Simulation summary

crystal	system	functional	remark	log10 of the uptake rate on NiSi(010) over that on SiO2 (250 °C)
bare NiSi(010), in the setting Pnma, whose b is the shortest axis versus amorphous SiO2 with 4.1 OH per nm²	initial uptake of MoCl5 after the inhibitor (dimethylamino)trimethylsilane (100 Pa; a full layer wherever it stays), precursor at 10 Pa	transition-state theory on r2SCAN+rVV10 (no better than guessing on published processes)	this method missed its lab check on sticking probabilities; first steps on ideal surfaces, not a film's selectivity; one patch of a glass that a learned potential made; the slab has a lower form; this approach missed its lab check on selectivity; uptake on NiSi(010) may be too high	16.2